[r2SCAN+rVV10] (101) surface of α-cristobalite SiO₂ with 4.9 Q³ silanols per nm², reaction O-AlEt2* + H2O2 → O-AlEt(OOH)* + C2H6 (co-reactant's ligand exchange; following O-H* + AlEt3 → O-AlEt2* + C2H6; the grafted Al is bonded to one O and one OH of the surface), 1.63 nm² supercell: slab HOMO energy vs. vacuum after reaction (any gas-phase product removed) = -7.00 eV, lowest unoccupied orbital energy of the slab on the vacuum scale after the step, once any gaseous product has left = -2.70 eV, outward dipole of the supercell after the reaction and removal of any gaseous by-product, minus that of the pre-reaction surface = 0.06 e Å
[r2SCAN+rVV10] β-Si₃N₄(0001) slab covered with 6.0 Cl/nm² and 6.0 NH/nm², etch step (*N)2(*NH)SiCl + HF(g) + H2O(g) → (*N)2SiClF + *NH2 + H2O(g) (HF breaking the Si-N back bond (to *NH), with H2O as the proton's relay), 1.50 nm² surface cell (remark: one edge is a state of the slab's back; the path runs on past a lower adduct): slab HOMO energy vs. vacuum after reaction, with any gas-phase product removed = -6.56 eV, bottom of the slab's unoccupied states relative to vacuum at the end of the step, with any evolved gas removed = -1.98 eV